Computed values

Hg4CdSe5 [I-4m2] by PET-OMat-S (machine-learned potential) → formation energy -0.28 eV per atom